Within r2SCAN meta-GGA, Ba3Cu2Au4 (No. 12) is found to have a reflectance (450 nm) of 42 %, a reflectance (550 nm) of 45 %, a reflectance (633 nm) of 50 % and a reflectance (650 nm) of 50 %.

Ta14NbW (No. 65) was studied in r2SCAN meta-GGA, where its interband ε2 (3 eV) equals 16 and its interband ε2 (5 eV) equals 15.